Crystal; Space group; Case; Method; Remark; net magnetic moment μ [Bohr magnetons per atom]
LuDyFe4; F-43m; -; GGA-PBEsol; -; 0.12
LaCo9Ge4; I4/mcm; -; GGA-PBE; -; 0.50
Mn2PBr; P3m1; -; r²SCAN; -; 0.01
Fe6PtCo; P4/mmm; -3% (110) biaxial strain; GGA-PBE; -; 2.29
Mn2Fe3; Fmmm; -2.4% biaxial strain in the (001) plane; GGA-PBEsol; -; 1.50
EuZn2PAs; P3m1; sheared by +1.2% between the [11-20] and [1-100] axes; GGA-PBE; -; 1.40
TiMo3Co8; P-4m2; (001) biaxial strain, ε∥ = +2%, ε⊥ = 0; GGA-PBEsol; -; 0.37
IrCo; R-3m; -2.4% uniaxial strain along [0001]; optB88-vdW; -; 0.00
alpha-Sr2CrO4; -; -; LDA; -; 0.26
PtMnO4; Cmmm; -; rVV10; -; 0.51
Sr2RhO4; I4/mmm; -; GGA-PBE; -; 0.15
CoAl; Pm-3m; lattice parameters set to RhAl values; LDA; doubtful; 0.00
Fe3N4; Fd-3m; -; GGA-PBE; -; 0.43
MnGeO3; R3c; external pressure of 10 GPa; PBEsol+U; not the ground state; 1.00
grattarolaite (Fe3PO7); R3m; +2.4% biaxial strain in the (0001) plane; LDA; not the ground state; 1.36
Li3SbNi2O6; C2/c; -0.75% (100) biaxial strain; GGA-PBE; -; 0.33